formula & case & functional & remark & result \\
\hline
amorphous HfO2 slab, bare before 7.5 HCl per nm² were added & recoil ejection of HfCl4 from the surface, HfCl4 kicked as a unit along the outward surface normal, shared ligands included, bound by 2 Hf-Cl and 2 Cl-Hf bonds, Hf 2.09 Å below the topmost atom, 1.19 nm² supercell, T = 0 K & PBEsol on r²SCAN geometries & not checked against measurements; a learned potential made the glass & frozen-fragment dissociation energy for loss of neutral HfCl4 4.49 eV \\
the reaction tmm* → CH2CCH2* + CH2* on Hf/N-terminated HfN(100) & tmm: trimethylenemethane & RPBE//rev-vdW-DF2 & - & intrinsic activation energy of the surface step, from the adsorbed reactant 2.14 eV \\